Simulation summary

SrZnO2 [Pnma], Al dopant on a Zn site by HSE06 hybrid DFT (remark: further charges may be stable) => transition level above valence band (+1/0) 3.80 eV, transition level below conduction band (+1/0) 0.03 eV